Au_3 cluster on α-cristobalite SiO<sub>2</sub>(101) (2.4 OSiMe3/nm², 2.4 OH/nm²), lowest-energy structure found, unreacted with the surface; rev-vdW-DF2 (remark: the same calculation in r2SCAN+rVV10 missed its lab check; may include a change of the surface itself; an atom lies within the surface); −E<sub>form</sub> per atom of the adsorbed cluster, relative to isolated adatoms (positive = stable) 1.18 eV; reaction energy for cluster(N) → cluster(N−1) + isolated adatom, all adsorbed 0.78 eV; energy per atom relative to the bulk metal 1.74 eV; average energy per atom needed to remove all atoms of the cluster from the surface to vacuum as free atoms 1.63 eV
W_2 on H-terminated Si(100)-(2×1), one H per dimer atom, most stable structure found, including reactions with the surface; rev-vdW-DF2 (remark: the same calculation in r2SCAN+rVV10 missed its lab check; an atom lies within the surface; includes the cost of raising sunken adatoms to the surface; it reacts with the surface, and a lower structure may well be missing); −E<sub>form</sub> per atom of the adsorbed cluster, relative to isolated adatoms (positive = stable) 0.56 eV
Fe_5 cluster on 1L-MoTe<sub>2</sub>, lowest-energy structure found, unreacted with the surface; r2SCAN+rVV10 (remark: this method missed its lab check; an atom lies within the surface; includes the cost of raising sunken adatoms to the surface); −E<sub>form</sub> per atom of the adsorbed cluster, relative to isolated adatoms (positive = stable) -0.76 eV
adsorbed Zn cluster of size n = 6 on Cu(111), lowest-energy structure found, unreacted with the surface; RPBE (remark: the same calculation in r2SCAN+rVV10 missed its lab check; a larger cell may hold a lower, longer shape); −E<sub>form</sub> per atom of the adsorbed cluster, relative to isolated adatoms (positive = stable) 0.05 eV; reaction energy for cluster(N) → cluster(N−1) + isolated adatom, all adsorbed 0.19 eV; energy per atom relative to the bulk metal -0.04 eV; average energy per atom needed to remove all atoms of the cluster from the surface to vacuum as free atoms 0.78 eV; E<sub>frag</sub> (4 + 2 atoms, fragments adsorbed) 0.43 eV; E<sub>frag</sub> (3 + 3 atoms, fragments adsorbed) 0.21 eV
4-atom Fe cluster on TiN(111) capped by 1 ML O occupying the N sites of the following layer, lowest-energy structure found, unreacted with the surface; RPBE (remark: the same calculation in r2SCAN+rVV10 missed its lab check; an idealized termination); −E<sub>form</sub> per atom of the adsorbed cluster, relative to isolated adatoms (positive = stable) 0.22 eV; energy per atom relative to the bulk metal 1.75 eV; average energy per atom needed to remove all atoms of the cluster from the surface to vacuum as free atoms 2.52 eV; E<sub>frag</sub> (2 + 2 atoms, fragments adsorbed) 1.53 eV
Al_3/InP(110) (clean surface), lowest-energy structure found, unreacted with the surface; rev-vdW-DF2 (remark: the same calculation in r2SCAN+rVV10 missed its lab check; may include a change of the surface itself; the intact adatom is only metastable; the flat form isn't level); −E<sub>form</sub> per atom of the adsorbed cluster, relative to isolated adatoms (positive = stable) 0.31 eV; reaction energy for cluster(N) → cluster(N−1) + isolated adatom, all adsorbed 0.73 eV
5-atom Co cluster on hydroxylated monoclinic HfO<sub>2</sub>(-111), with 2.3 terminal OH and 2.3 bridging OH per nm², lowest-energy structure found, unreacted with the surface; r2SCAN+rVV10 (remark: this method missed its lab check); −E<sub>form</sub> per atom of the adsorbed cluster, relative to isolated adatoms (positive = stable) 0.97 eV; reaction energy for cluster(N) → cluster(N−1) + isolated adatom, all adsorbed 1.31 eV; average energy per atom needed to remove all atoms of the cluster from the surface to vacuum as free atoms 3.07 eV
Zn_5 adsorbed on pristine rutile TiO<sub>2</sub>(110), lowest-energy structure found, unreacted with the surface; PBEsol (remark: the same calculation in r2SCAN+rVV10 missed its lab check; depends on the slab's thickness); −E<sub>form</sub> per atom of the adsorbed cluster, relative to isolated adatoms (positive = stable) 0.65 eV; reaction energy for cluster(N) → cluster(N−1) + isolated adatom, all adsorbed 0.43 eV; energy per atom relative to the bulk metal 0.68 eV; average energy per atom needed to remove all atoms of the cluster from the surface to vacuum as free atoms 0.90 eV; E<sub>frag</sub> (3 + 2 atoms, fragments adsorbed) 0.06 eV
In_4/TiC(100) (clean surface), lowest-energy structure found, unreacted with the surface; PBEsol (remark: the same calculation in r2SCAN+rVV10 missed its lab check); −E<sub>form</sub> per atom of the adsorbed cluster, relative to isolated adatoms (positive = stable) 0.41 eV; reaction energy for cluster(N) → cluster(N−1) + isolated adatom, all adsorbed 0.89 eV; average energy per atom needed to remove all atoms of the cluster from the surface to vacuum as free atoms 2.69 eV; E<sub>frag</sub> (2 + 2 atoms, fragments adsorbed) 1.32 eV
adsorbed In cluster of size n = 4 on Pt(111), lowest-energy structure found, unreacted with the surface; RPBE (remark: the same calculation in r2SCAN+rVV10 missed its lab check); −E<sub>form</sub> per atom of the adsorbed cluster, relative to isolated adatoms (positive = stable) -0.14 eV; reaction energy for cluster(N) → cluster(N−1) + isolated adatom, all adsorbed -0.26 eV; average energy per atom needed to remove all atoms of the cluster from the surface to vacuum as free atoms 3.12 eV; E<sub>frag</sub> (2 + 2 atoms, fragments adsorbed) -0.31 eV
a 4-atom Sb cluster on Ir(111), lowest form found, unreacted with the surface; r2SCAN+rVV10 (remark: this method missed its lab check); −E<sub>form</sub> per atom of the adsorbed cluster, relative to isolated adatoms (positive = stable) -0.14 eV; reaction energy for cluster(N) → cluster(N−1) + isolated adatom, all adsorbed -0.29 eV; average energy per atom needed to remove all atoms of the cluster from the surface to vacuum as free atoms 4.68 eV; E<sub>frag</sub> (2 + 2 atoms, fragments adsorbed) -0.38 eV
Sb_6/ZrN(100) (clean surface), lowest-energy structure found, unreacted with the surface; r2SCAN+rVV10 (remark: this method missed its lab check; the flat form isn't level); −E<sub>form</sub> per atom of the adsorbed cluster, relative to isolated adatoms (positive = stable) -0.14 eV; average energy per atom needed to remove all atoms of the cluster from the surface to vacuum as free atoms 3.34 eV; E<sub>frag</sub> (4 + 2 atoms, fragments adsorbed) -0.05 eV; E<sub>frag</sub> (3 + 3 atoms, fragments adsorbed) 0.40 eV
Sb_5/β-Si<sub>3</sub>N<sub>4</sub>(0001) (bare surface), lowest-energy structure found, unreacted with the surface; r2SCAN+rVV10 (remark: this method missed its lab check; the surface is metastable, as it has a lower form); −E<sub>form</sub> per atom of the adsorbed cluster, relative to isolated adatoms (positive = stable) 0.61 eV; reaction energy for cluster(N) → cluster(N−1) + isolated adatom, all adsorbed -0.56 eV; average energy per atom needed to remove all atoms of the cluster from the surface to vacuum as free atoms 3.68 eV
Nb_3/TaC(100) (clean surface), lowest-energy structure found, unreacted with the surface; RPBE (remark: the same calculation in r2SCAN+rVV10 missed its lab check); −E<sub>form</sub> per atom of the adsorbed cluster, relative to isolated adatoms (positive = stable) 1.06 eV; reaction energy for cluster(N) → cluster(N−1) + isolated adatom, all adsorbed 1.19 eV; energy per atom relative to the bulk metal 1.36 eV; average energy per atom needed to remove all atoms of the cluster from the surface to vacuum as free atoms 5.02 eV
2-atom Nb nanocluster on W(110) with O occupying threefold hollows in a (2×1) superstructure at 50% of a monolayer, most stable structure found, including reactions with the surface; RPBE (remark: the same calculation in r2SCAN+rVV10 missed its lab check; it reacts with the surface, and a lower structure may well be missing); −E<sub>form</sub> per atom of the adsorbed cluster, relative to isolated adatoms (positive = stable) 1.01 eV; energy per atom relative to the bulk metal -0.13 eV; average energy per atom needed to remove all atoms of the cluster from the surface to vacuum as free atoms 6.51 eV
ZnO(10-10)-supported Ta_2 (clean surface, wurtzite phase), most stable structure found, including reactions with the surface; PBEsol (remark: the same calculation in r2SCAN+rVV10 missed its lab check; may include a change of the surface itself; it reacts with the surface, and a lower structure may well be missing); −E<sub>form</sub> per atom of the adsorbed cluster, relative to isolated adatoms (positive = stable) 0.05 eV
Ti_6/RuAl(110) (clean surface), lowest-energy structure found, unreacted with the surface; RPBE (remark: the same calculation in r2SCAN+rVV10 missed its lab check); −E<sub>form</sub> per atom of the adsorbed cluster, relative to isolated adatoms (positive = stable) -0.27 eV; reaction energy for cluster(N) → cluster(N−1) + isolated adatom, all adsorbed -0.38 eV; energy per atom relative to the bulk metal -0.28 eV; average energy per atom needed to remove all atoms of the cluster from the surface to vacuum as free atoms 5.10 eV; E<sub>frag</sub> (4 + 2 atoms, fragments adsorbed) -0.25 eV; E<sub>frag</sub> (3 + 3 atoms, fragments adsorbed) -0.26 eV
W_2 on clean monoclinic ZrO<sub>2</sub>(-111), lowest-energy structure found, unreacted with the surface; r2SCAN+rVV10 (remark: this method missed its lab check; rests on an intact structure that is metastable against reacting with the surface); −E<sub>form</sub> per atom of the adsorbed cluster, relative to isolated adatoms (positive = stable) 1.48 eV; reaction energy for cluster(N) → cluster(N−1) + isolated adatom, all adsorbed 2.97 eV; energy per atom relative to the bulk metal 4.42 eV; average energy per atom needed to remove all atoms of the cluster from the surface to vacuum as free atoms 3.93 eV
Sn_4 cluster on a 1T-SnS<sub>2</sub> monolayer, lowest-energy structure found, unreacted with the surface; PBEsol (remark: the same calculation in r2SCAN+rVV10 missed its lab check); −E<sub>form</sub> per atom of the adsorbed cluster, relative to isolated adatoms (positive = stable) 0.10 eV; reaction energy for cluster(N) → cluster(N−1) + isolated adatom, all adsorbed 0.36 eV; E<sub>frag</sub> (2 + 2 atoms, fragments adsorbed) 0.73 eV
Au_4 cluster on a 1T-PtSe<sub>2</sub> monolayer, lowest-energy structure found, unreacted with the surface; rev-vdW-DF2 (remark: the same calculation in r2SCAN+rVV10 missed its lab check); −E<sub>form</sub> per atom of the adsorbed cluster, relative to isolated adatoms (positive = stable) 0.71 eV; reaction energy for cluster(N) → cluster(N−1) + isolated adatom, all adsorbed 0.99 eV; energy per atom relative to the bulk metal 1.19 eV; average energy per atom needed to remove all atoms of the cluster from the surface to vacuum as free atoms 2.18 eV; E<sub>frag</sub> (2 + 2 atoms, fragments adsorbed) 1.24 eV
a 3-atom Zn cluster on bare cubic TaN(100), distorted, lowest form found, unreacted with the surface; RPBE (remark: the same calculation in r2SCAN+rVV10 missed its lab check; a soft, vacancy-free slab, unlike the real crystal); −E<sub>form</sub> per atom of the adsorbed cluster, relative to isolated adatoms (positive = stable) 0.20 eV; reaction energy for cluster(N) → cluster(N−1) + isolated adatom, all adsorbed 0.38 eV; energy per atom relative to the bulk metal 0.39 eV; average energy per atom needed to remove all atoms of the cluster from the surface to vacuum as free atoms 0.35 eV
Ti_3/NiAl(110) (clean surface), lowest-energy structure found, unreacted with the surface; r2SCAN+rVV10 (remark: this method missed its lab check); −E<sub>form</sub> per atom of the adsorbed cluster, relative to isolated adatoms (positive = stable) 0.19 eV; reaction energy for cluster(N) → cluster(N−1) + isolated adatom, all adsorbed 0.60 eV; energy per atom relative to the bulk metal 0.79 eV; average energy per atom needed to remove all atoms of the cluster from the surface to vacuum as free atoms 4.09 eV
3-atom Nb cluster on bare NiSi(010), in the setting Pnma, whose b is the shortest axis, most stable structure found, including reactions with the surface; RPBE (remark: the same calculation in r2SCAN+rVV10 missed its lab check; may include a change of the surface itself; it reacts with the surface, and a lower structure may well be missing; the thin slab distorts; the surface is metastable, as it has a lower form); −E<sub>form</sub> per atom of the adsorbed cluster, relative to isolated adatoms (positive = stable) 0.47 eV; energy per atom relative to the bulk metal -0.23 eV; average energy per atom needed to remove all atoms of the cluster from the surface to vacuum as free atoms 6.62 eV
Ir_2 on H-terminated Ge(100)-(2×1), one H per dimer atom, most stable structure found, including reactions with the surface; r2SCAN+rVV10 (remark: this method missed its lab check; it reacts with the surface, and a lower structure may well be missing); −E<sub>form</sub> per atom of the adsorbed cluster, relative to isolated adatoms (positive = stable) 0.63 eV; energy per atom relative to the bulk metal 1.30 eV